Y<sub>4</sub>Li<sub>4</sub>Se<sub>3</sub>STe<sub>4</sub> (space group Pm, monoclinic) by DD-PBE0 → computed lowest direct bandgap 2.713 eV
C2H14F4O5TeZr (space group P-1) by HSE06+D3(BJ) (remark: doubtful) → m<sub>h</sub>* (harmonic average over directions) 8.398 m_0
Co<sub>3</sub>Mo<sub>2</sub>Al (space group P4/mmm, tetragonal) by DFT-HSE06 → K<sub>0</sub> 262 GPa
AgAlTe<sub>2</sub> (space group I-42d, tetragonal) by DFT (LDA) → K<sub>0</sub> 58 GPa
WSn<sub>2</sub>S<sub>3</sub>Te<sub>2</sub>Se (space group Cm, monoclinic) by MS0 (remark: doubtful: it includes the strain energy of another functional's geometry) → heat of formation -0.16 eV atom⁻¹
CaO<sub>4</sub> (space group C2/c, monoclinic) by DFT-r2SCAN → DOS within ~0.2 eV of E<sub>F</sub> 0.817 states/eV per atom
SiH<sub>4</sub> (space group I-43m, cubic), -2.4% biaxial strain in the (111) plane, other dimensions held by HSE06+D3 → mean nearest-neighbour distance 1.480 angstrom, shortest H–neighbor distance in the first coordination shell 1.480 angstrom, distance from H to its farthest first-shell neighbor 1.480 angstrom
La<sub>2</sub>YO<sub>2</sub> (space group I4/mmm, tetragonal) by HSEsol+SOC (remark: doubtful: the k-mesh, or the interpolation on it, may be too coarse) → DOS within ~0.2 eV of E<sub>F</sub> 0.592 states/eV per atom
Sn<sub>2</sub>TiSSe<sub>5</sub> (space group P3m1, trigonal) by r2SCAN+rVV10 → computed lowest direct bandgap 0.588 eV
Mn<sub>4</sub>PtNi<sub>5</sub> (space group C2/m, monoclinic) by BEEF-vdW → total magnetic moment per atom 1.75 μ_B/atom
TaCl<sub>3</sub>Br (space group C2/m, monoclinic) by rVV10 → volume per atom 25.8 Å^3/atom
KCoAu<sub>3</sub>C<sub>6</sub>N<sub>6</sub> (space group P312, trigonal) by DFT (LDA) (remark: doubtful: it includes the strain energy of another functional's geometry) → heat of formation 0.25 eV atom⁻¹
VZnHgGa (space group Pmmm, orthorhombic) by vdW-DF-cx → computed energy band gap 0.00 eV
InNbP<sub>2</sub>O<sub>8</sub> (space group C2/m, monoclinic), at 9 GPa by DFT-r2SCAN → median optical excitation energy 1.088 eV
RbMg<sub>4</sub>Sb<sub>3</sub> (space group P4/mmm, tetragonal) by SevenNet-0 (machine-learned potential) (remark: without LO-TO splitting) → highest Γ-point phonon frequency 234 cm-1
TiPdPb (space group F-43m, cubic) by DFT-PBEsol → volume per atom 20.1 Å^3/atom